- Ga2SbBi (I-42d): PBEsol energy of formation -0.03 eV/atom
- MgZr3 (Pmmn): r2SCAN energy of formation 0.04 eV/atom
- Zr2AlN (R-3m): MS0 energy of formation -1.13 eV/atom
- TiNiGe (P4/nmm): r2SCAN energy of formation -0.66 eV/atom
- NaPt3B (P6/mmm): r²SCAN+SOC energy of formation -0.47 eV/atom
- ordered Sn0.75Ge0.25S (Pm): rVV10 energy of formation -0.57 eV/atom
- GaAl2P3 (C2221): r2SCAN energy of formation -0.67 eV/atom
- TiCrRu6 (P4/mmm): HSE06 energy of formation 0.08 eV/atom
- BiInSe2 (R3m): r2SCAN energy of formation -0.41 eV/atom
- MgScCuSn (F-43m): PET-OMAD-S (machine-learned potential) energy of formation -0.30 eV/atom
- beryllium selenide (P4_2/mnm): r2SCAN energy of formation -0.88 eV/atom
- CuSnBi (P6_3mc): HSE06 energy of formation 0.11 eV/atom
- RbBiS2 (R3m): PBEsol energy of formation -0.79 eV/atom
- LaCuGa (Imm2): PBEsol energy of formation -0.47 eV/atom
- bismuth selenochloride (P2_1/m): rVV10 energy of formation -0.74 eV/atom
- NbW4Mo (C2/m): HSE06 energy of formation -0.06 eV/atom
- BaSrFe4P2As2 (Amm2): PET-OMat-S (machine-learned potential) energy of formation -0.67 eV/atom
- CoAlSi (P2_1/m): MS-B86bl (remark: doubtful: it includes the strain energy of another functional's geometry) energy of formation -0.40 eV/atom
- ZrZnGa (C2/m): PBEsol energy of formation -0.53 eV/atom
- CsLaO2 (P6_3/mmc): LDA (remark: doubtful: it includes the strain energy of another functional's geometry) energy of formation -2.92 eV/atom
- ScCu4Ga (F-43m): LDA energy of formation -0.30 eV/atom
- MgCd3Zn3Te7 (R3m): PET-OMat-S (machine-learned potential) energy of formation -0.51 eV/atom
- AgPbAsO4 (P-1): r2SCAN energy of formation -1.20 eV/atom
- Pt2ZrS4Te2 (P3m1): rVV10 energy of formation -0.67 eV/atom
- HfZrO (P3m1): SCAN+rVV10 energy of formation -1.97 eV/atom
- BaSrBiTaO6 (Cm): r2SCAN energy of formation -2.76 eV/atom
- perovskite Ti3AlC: LDA energy of formation -0.64 eV/atom
- CsKPt3Se4 (Fmm2): PBEsol energy of formation -0.66 eV/atom
- W3Mo2Ru (P4/mmm): r2SCAN energy of formation 0.12 eV/atom
- CdSnZn2Te4 (C2/m): PET-MAD-S 1.6 (machine-learned potential) energy of formation -0.30 eV/atom
- KSrP (F-43m): PBEsol energy of formation -0.66 eV/atom
- RbKCa2P2 (P4mm): WC (remark: doubtful: it includes the strain energy of another functional's geometry) energy of formation -0.81 eV/atom